Q: What does LAK on r2SCAN geometries give for an In atom (bonded to 6 O at 2.09 to 2.29 Å) (the higher in coupling of 2 such) in a-InGaZnO4 (cooling rate 3 K/ps) (defect-free, melt-quenched sample 8) (remark: such values missed their lab check, which had only other elements; a learned potential made the glass)?
A: The ¹¹⁵In NQCC (C_Q) is 118 MHz.